Simulation summary

Formula & Space group & System & Functional & d$_{min}$(W–Sb), q = +1 [Å] & off-centre displacement of the W atom at charge +1 [Å] & d$_{min}$(W–Sb), q = 0 [Å] & off-centre displacement of the W atom at charge 0 [Å] & d$_{min}$(W–Sb), q = -1 [Å] & off-centre displacement of the W atom at charge -1 [Å] \\
\hline
ordered Ga$_{0.5}$Al$_{0.5}$Sb & P$\bar{4}$m2, tetragonal & W replacing Ga ($\mathrm{W_{Ga}}$), chemically ordered alloy & HSE06 & 2.66 & 0.04 & 2.64 & 0.01 & 2.70 & 0.07 \\